Simulation summary

adsorbate-free (010) face of NiSi (Miller indices referred to the Pnma cell with b shortest), HfCl4 adsorbed on a full inhibitor layer of aniline (bound by aniline → C6H6N* + H*; 2.7 per nm²), less one molecule per cell,, lateral cell area 1.13 nm², under 10 Pa of gas by transition-state theory on rev-vdW-DF2//r2SCAN+rVV10 (remark: not checked against measurements; the slab has a lower form; with estimated vibrations) -> log10 of the equilibrium fractional coverage by the intact molecule, ignoring reactions (250 °C) -3.2
monoclinic HfO₂(1̄11) after chlorination, carrying 2.3 terminal Cl/nm² and 6.9 bridging Cl/nm², etch step *HfCl2 + *O + HF(g) + H2O(g) → *HfCl2-F + *O-H + H2O(g) (HF splitting its H-F bond over HfCl2 and O, with H2O as the proton's relay), at a site where one Hf atom starts bonded to O at 1.98, O at 2.03, O at 2.06, O at 2.17, O at 2.31, Cl at 2.42, Cl at 2.73 Å, 1.31 nm² cell by r2SCAN+rVV10 (remark: includes the strain of a crowded layer) -> zero-point correction to the activation barrier (from the adsorbed state) -0.04 eV, zero-point correction to the transition-state energy (relative to the separated reactants) 0.13 eV, zero-point correction to the co-adsorption energy of both molecules before reaction 0.16 eV, zero-point correction to the reaction energy (from the separated reactants to the separated products) 0.08 eV
amorphous InGaZnO_x (In/Ga/Zn molar ratio 1/3/6), Zn atom (bonded to 4 O; 2.40 Å from the defect) at interstitial H (charge +1; as a hydroxyl; nearest metals Zn at 2.4 Å, Zn at 2.5 Å, Zn at 2.6 Å, Zn at 2.8 Å and Zn at 2.9 Å) by LAK on r2SCAN geometries (remark: such values missed their lab check; a learned potential made the glass; includes a lasting rearrangement of the glass) -> quadrupole coupling C_Q of ⁶⁷Zn 13.1 MHz
wurtzite GaN co-doped with Sr (12.5% of cation sites) and Hf (12.5% of cation sites), zero pressure, one Ga₃₆Sr₆Hf₆N₄₈ SQS, single-domain state by r2SCAN+rVV10 (remark: this method missed its lab check) -> piezoelectric constant d33 6.0 pm/V, piezoelectric constant d31 -2.9 pm/V, piezoelectric constant d15 -4.6 pm/V, piezoelectric constant d33,f of a clamped film (along c) 3.65 pm/V
ditantalum nitride [P3̄1m, #162], vacancy-mediated migration of Mo, substitutional on the Ta site, paired with a Ta vacancy, chemical potentials limited by the elemental phases or spontaneous vacancy formation, competing compounds neglected by optB86b-vdW on r2SCAN geometries (remark: the same calculation in r2SCAN missed its lab check; diffusion in real samples may be far faster) -> activation energy of diffusion with equilibrium vacancies (Ta-rich) 5.99 eV, activation energy of diffusion with equilibrium vacancies (N-rich) 4.44 eV
WF₆ bound to hydroxylated monoclinic ZrO₂(1̄11), areal density of bridging OH 4.5/nm², molecularly adsorbed at 0.75 per nm² by r2SCAN+rVV10 (remark: not checked against measurements; a bond of the surface opens) -> adsorption energy (negative if bound) -2.86 eV
aluminum diboride [P6/mmm, #191] by RPBE//rev-vdW-DF2 (remark: not checked against measurements) -> formation energy -0.04 eV/atom; vs expt.: formation enthalpy = -0.231 eV/atom (hexagonal)
zirconium nitride [Fm3̄m, #225], free-standing (111) slab, 0.66 nm thick,, atomic layers: 5, termination: Zr on both faces by DFT-r2SCAN (remark: not checked against measurements; magnetic here, unlike the bulk, perhaps spuriously) -> excess energy over the bulk crystal (0 K, surplus atoms referred to Zr metal) 0.426 eV/atom, excess energy per nominal surface area (0 K, surplus atoms referred to Zr metal) 1.88 J/m²